When an In atom (bonded to 6 O; 3.75 Å from the defect) at an O vacancy holding one H (charge -1; as H on metal; the missing O was bonded to 2 In and 1 Zn; nearest metals Zn at 1.7 Å, In at 1.7 Å, In at 2.3 Å, Zn at 3.2 Å and In at 3.3 Å) in low-density amorphous structure of InGaZnO4 at 5.53 grams per cubic centimetre is calculated with r²SCAN (remark: such values missed their lab check, which had only other elements; a learned potential made the glass; metals trap two of the electrons, and in HSE06 such forms are almost never as stable as charge +1), the ¹¹⁵In C_Q is 224 MHz and the electric-field-gradient (EFG) asymmetry η is 0.76.